| formula | system | theory | imaginary-mode wavenumber (magnitude) [1/cm] | total Hirshfeld charge of the reactant 1 fragment [e] |
|---|---|---|---|---|
| transition state of the gas-phase insertion TaH3Cp2 + SiH2 → TaH2(SiH3)Cp2 | singlet PES | ωB97X-D3(BJ) | 206 | 0.35 |